DFT (r2SCAN) predicts that S substituting for C (SC) in 4H-silicon carbide (at the h site of C, total magnetic moment 0 μ_B for q = +2 and 1 μ_B for q = +1) (remark: this method missed its lab check) has a double donor level (2+/+) above Ev of 2.09 eV and a double donor level (2+/+) below Ec of 0.51 eV.
DD-r2SCAN predicts that Ga substituting for Ge (GaGe) in rutile germanium dioxide (most stable configuration of each charge state) (remark: not checked against measurements) has a lowest diagonal component of the elastic dipole tensor in its principal axes, for charge state -1 and a Fermi level at the valence band edge (positive if it swells the crystal) of 2.4 eV, an intermediate principal component of the defect elastic dipole in charge state -1, Fermi energy at the valence-band maximum, positive for a defect that expands the host of 6.4 eV and a most positive principal value of the elastic dipole tensor for charge state -1, Fermi level pinned at the VBM (positive for an expansive defect) of 7.8 eV.
r2SCAN+rVV10 predicts that one Nb atom on free-standing monolayer h-BN with a 21.8° tilt boundary of pentagons and heptagons, with B-B bonds (where it lands from below) has a q_Bader(Nb) of 0.70 e, a local magnetic moment on the Nb atom from Hirshfeld partitioning of 2.63 Bohr magnetons, a total magnetisation of 3 Bohr magnetons, a shortest Nb-N distance of 2.30 Å and a shortest Nb-B distance of 2.35 Å.
r2SCAN-D4//ωB97X-D3(BJ) predicts that gaseous Pd(acac)2 (name: bis(acetylacetonato)palladium) (remark: not checked against measurements) has a vertical ionization energy of 7.33 eV, an adiabatic ionization potential of 7.40 eV, an EA (adiabatic) of 0.78 eV and a vertical electron detachment energy of the anion of 1.86 eV.
harmonic transition-state theory on r2SCAN+rVV10//rev-vdW-DF2 predicts that the reaction Ti(NH2)F4* → Ti(NH2)F3* + F* on N/Ti-terminated TiN(100) (remark: the same calculation in rev-vdW-DF2 missed its lab check on barriers) has a log10 k_fwd (s⁻¹) at 200 °C of -2.8, a log10 k_fwd (s⁻¹) at 300 °C of 0.0, a log10 k_fwd (s⁻¹) at 400 °C of 1.9 and a log10 of the reverse rate coefficient in s⁻¹ per surface site at 300 °C, for unit coverages of the reacting species of -0.5.
DFT (r2SCAN) gives wurtzite AlN co-doped with Ca (4.17% of cation sites) and Ge (4.17% of cation sites) (zero external stress, random alloy modelled by one Al₄₄Ca₂Ge₂N₄₈ SQS) an open-circuit longitudinal sound velocity along the c axis of 10.65 km s⁻¹.
HSE06 (relaxed in HSE06) gives fluorine substituting for oxygen in amorphous gallium zinc oxide with Ga:Zn = 2:1 (O site originally coordinated by three Ga at 1.84, 1.86 and 1.89 Å, Fermi level at the CBM, relative to ½F₂ and ½O₂) (remark: a learned potential made the glass; not checked against measurements; one site in one model) an E_f (q = +1) of 0.72 eV.
hybrid DFT (HSE06) gives a Ga vacancy with added H near the interface of amorphous Al2O3 on amorphous InGa3Zn2O8 (2.2 Å into the amorphous InGa3Zn2O8 from interface 1) (remark: one site in one model; shallow levels aren't counted; the defect moves or rebonds away from this site; includes a wider rearrangement of the stack) a stable charge state at the a-InGa₃Zn₂O₈ VBM of 2 e and a stable charge state with the Fermi level at the conduction band minimum of a-InGa₃Zn₂O₈ of -2 e.
RPBE//rev-vdW-DF2 predicts that the reaction cyclo[CH(SiCl3)CHCHCHCH]* → (Cp)* + SiCl3* on Si-terminated NiSi2(111) (remark: not checked against measurements) has a reaction energy at infinite separation of the adsorbed species of -0.12 eV.
HSE06-D3(BJ)//r2SCAN+rVV10 gives HfCl4 adsorbed on a full inhibitor layer of (dimethylamino)trimethylsilane (bound by SiMe3(NMe2) + H* → SiC3H9* + C2H7N; 2.7 per nm²) on amorphous WO3 with 4.1 OH per nm² (a model of tungsten's native oxide) (1.46 nm² cell) (remark: not checked against measurements; one patch of a glass that a learned potential made) an adsorption energy for molecular (undissociated) adsorption, negative if favourable of -0.55 eV.
r2SCAN+rVV10 predicts that lone rhodium atom on a free-standing one-layer GaS membrane with one missing S atom in the top face (remark: this method missed its lab check) has an Eb at the lowest-energy site, relative to the free atom (positive = bound) of 6.50 eV, a saddle-point energy for passing through, measured from the free-atom limit of -2.37 eV, a formation energy at the most stable site, referenced to bulk Rh of -0.71 eV, a transition-state energy for passing through the sheet, relative to bulk Rh of 3.41 eV, a relative energy of the deepest site (zero: adatom on pristine sheet) of -4.13 eV and a ΔETS for passing through the sheet (ref. adatom on pristine sheet) of 0.00 eV.
B2GP-PLYP-D3(BJ)//ωB97X-D3(BJ) predicts that gaseous W(CO)3(N2)⁺ (doublet, cation of: tricarbonyl(dinitrogen)tungsten) has an electronic energy difference E(quartet) − E(doublet) of 0.47 eV.
RPBE on rescaled rev-vdW-DF2 geometries predicts that Al-terminated γ-TiAl(110) with one Al atom replaced by S at a depth of 5.5 Å (indexing convention: 4 atoms per unit cell) (remark: the same calculation in rev-vdW-DF2 missed its lab check on pure metals) has a substitution energy of S for Al (S referenced to gas-phase H₂S minus H₂, Al to solid Al) of 0.91 eV.
r2SCAN+rVV10 gives a free-standing (111) film of 5 cation layers cut from cubic (Fm-3m) HfO2 (with 2 H2O taken up on each face per 44 Å² cell) (remark: not checked against measurements; the film left that phase as it relaxed, and what it became depends on the search) a CN_eff (cation layer 1 from the surface, two-face average) of 5.9, a CN_eff (cation layer 2 from the surface, two-face average) of 6.1 and a CN_eff (cation layer 3 from the surface, two-face average) of 6.2.
RPBE//rev-vdW-DF2 predicts that CH₃C(CH₃)C(CH₃)CH₃ adsorbed on the Ru (101̄5) facet (remark: the same calculation in rev-vdW-DF2 missed its lab check) has a chemisorption or physisorption energy (negative if bound) of -0.36 eV and an E_f (vs. CH₄(g), H₂(g)) of 4.88 eV.
DD-PBE0 on HSE06 geometries gives a vacancy of O next to a vacancy of Si in Si2N2O (Cmc21) (charge -1, spin 1/2, about C1 symmetry, nucleus: N with 2 Si at 1.63 Å, 2.98 Å from the atom with the most spin) a ¹⁴N Fermi contact hyperfine constant of 16.5 MHz, a ¹⁴N anisotropic hyperfine constant b (A∥ = a + 2b) of 2.63 MHz, a ¹⁴N NQCC of -1.31 MHz and a Voronoi spin population of the atom of 0.052 electrons.
RPBE//r2SCAN+rVV10 predicts that the reaction Si-H* + SiH2I2 → Si-SiH2I* + HI (ligand exchange on a hydrogen-ended surface) on Si(100) (2×1) surface with two H per dimer, one on each dimer atom (1.18 nm² surface cell) (remark: not checked against measurements) has a ΔE‡ (from the adsorbed state) of 1.92 eV, a transition-state energy relative to the separated reactants of 2.24 eV, a reverse activation energy from the adsorbed products of 1.39 eV and an overall kinetic barrier for reaction and desorption (largest cumulative climb between any state and a later one) of 2.24 eV.
PBE0-D3(BJ) predicts that gaseous TaF4Br has a shortest Ta-F distance, centre to ligand of 1.841 Å, a largest Ta-F separation between central Ta and a ligand F of 1.871 Å, a d(Ta-Br), centre to ligand of 2.411 Å, an IAO net atomic charge on the central tantalum atom of 2.03 e and a QTAIM atomic charge q(Ta) at the central atom of 3.07 e.
CCSD(T)//ωB97X-D3(BJ) gives gaseous AlMe3(SMe2) (name: (dimethyl sulfide)trimethylaluminium) (remark: not checked against measurements) a vertical ionization energy of 9.11 eV, an adiabatic ionization potential of 8.01 eV, an EA (adiabatic, anion made up of loosely associated fragments) of 0.39 eV and an anion VDE (anion is a weakly bound complex of fragments) of 3.76 eV.
HSE06 on r2SCAN+rVV10 geometries gives monoclinic (P21/c) Hf0.5Zr0.5O2 (clamped to the polar phase's (011) plane at +3% biaxial strain, in its own lowest orientation, one quasi-random Hf16Zr16O64 cell) (remark: not checked against measurements) a computed band gap of 5.55 eV.
DFT (r2SCAN) predicts that oxygen vacancy in 3:1:2 amorphous In-Ga-Zn oxide (In:Ga:Zn cation ratio) (O–(3 In, 1 Zn) sites, mean value) (remark: a learned potential made the glass; not checked against measurements) has a site energy relative to the O-site mean in charge state +2 of -0.06 eV.
hybrid DFT (HSE06) predicts that V_O near the a-SiO₂/a-InGaZnO₄ interface (0.3 Å into the amorphous SiO2 from interface 1, total charge 0, reaction: the O vacancy + H2 → 2 H on its cations) (remark: one path at one site in one model; may include a change elsewhere in the stack; not checked against measurements) has an Ea,fwd of 1.23 eV, a reverse barrier of 2.28 eV and a reaction energy (negative = exothermic) of -1.05 eV.
hybrid DFT (HSE06) predicts that Sn on S's site in 1T-HfS2 (P-3m1) (remark: a charge may not be stable) has an acceptor ionization energy (0/-) of 1.77 eV and an acceptor level (0/-) below Ec of 0.06 eV.
B3LYP-D4/C-PCM predicts that Ge–Si bond cleavage in Ge(SiH₃)(OH)₂-SiH₃ (a cluster model of SiGe) by NH₂O⁻ in aqueous solution (3 additional explicit H₂O, etchant at 1 mol L⁻¹, associative reaction path) (remark: this method missed its lab check; ωB97M-V's barriers for Ge and SiGe are far above those from measured etch rates) has an increase in Gibbs energy at 25 °C across the pair of points setting the barrier in ωB97M-V of 105.0 kJ mol⁻¹.